DFT results

With DD-r²SCANH, we obtain for orthorhombic Ge1 O4 Zr1 (Cmmm) (+0.8% biaxial strain in the (010) plane) a calculated minimum vertical band gap of 3.709 eV.
With GGA-PBEsol, we obtain for orthorhombic Co1 Mo1 Pb1 Rh5 (Pmmm) a Debye temperature (elastic) of 428.9 K.
With r²SCAN+D4, we obtain for orthorhombic O3 Sr1 (Aea2) (+3% shear strain between [100] and [010]) (remark: without LO-TO splitting) an ω_max(Γ) of 920 cm⁻¹.
With rVV10, we obtain for Ge3S5Se (Cm) a volume per atom of 21.0 Å³/atom.